Relaxed structures from a DFT study of the recoil ejection of F from the surface of initially bare TiN(100), then modified (N replaced by 3 F: 8.4 per nm²)

They can include metastable forms, forms that only their symmetry keeps from distorting, and reference structures, such as a clean host or a free molecule. Many lattices were held, and may come from another functional. Learned potentials proposed many of the starting structures, and made any amorphous part.

A slab (18 F, 26 N and 32 Ti atoms, net moment 0.2 μB), relaxed in r2SCAN with the first 32 atoms held:
76
Lattice="8.4487 0 0 0 8.4487 0 0 0 25" pbc="T T F"
N 0 0 2
Ti 2.112 0 2
N 4.224 0 2
Ti 6.337 0 2
Ti 0 2.112 2
N 2.112 2.112 2
Ti 4.224 2.112 2
N 6.337 2.112 2
N 0 4.224 2
Ti 2.112 4.224 2
N 4.224 4.224 2
Ti 6.337 4.224 2
Ti 0 6.337 2
N 2.112 6.337 2
Ti 4.224 6.337 2
N 6.337 6.337 2
Ti 0 0 4.112
N 2.112 0 4.112
Ti 4.224 0 4.112
N 6.337 0 4.112
N 0 2.112 4.112
Ti 2.112 2.112 4.112
N 4.224 2.112 4.112
Ti 6.337 2.112 4.112
Ti 0 4.224 4.112
N 2.112 4.224 4.112
Ti 4.224 4.224 4.112
N 6.337 4.224 4.112
N 0 6.337 4.112
Ti 2.112 6.337 4.112
N 4.224 6.337 4.112
Ti 6.337 6.337 4.112
Ti 6.333 4.219 6.134
Ti 6.343 0.001 6.228
Ti 4.287 2.022 6.157
N 6.326 2.109 6.213
N 6.334 6.34 6.218
Ti 4.299 6.418 6.166
Ti 8.371 6.411 6.173
N 0.002 8.445 6.219
Ti 2.106 8.445 6.165
N 4.231 8.446 6.222
Ti 8.38 2.046 6.291
N 2.111 2.093 6.335
N 4.228 4.222 6.278
N 2.113 6.36 6.324
N 8.422 4.234 6.351
Ti 2.108 4.239 6.471
F 6.248 4.205 8.198
F 6.497 0.057 8.27
F 4.179 2.166 8.254
Ti 4.11 4.225 8.293
F 0.074 6.312 8.297
F 4.189 6.279 8.324
F 2.154 8.435 8.282
Ti 2.03 2.192 8.392
Ti 0.042 4.16 8.41
Ti 2.117 6.214 8.396
N 0.034 2.165 8.48
N 2.064 4.194 8.649
Ti 7.48 1.037 9.635
F 7.689 4.586 10.233
F 0.017 8.142 10.242
F 5.72 1.463 10.312
F 4.42 3.944 10.285
F 2.599 2.114 10.424
F 2.407 6.264 10.403
Ti 2.415 4.314 10.756
F 8.025 2.165 11.243
Ti 4.33 2.124 11.618
F 0.975 4.559 12.011
Ti 7.558 3.913 12.074
F 3.232 3.566 12.411
F 4.028 0.627 12.506
F 5.856 3.002 12.468
F 7.313 4.944 13.509
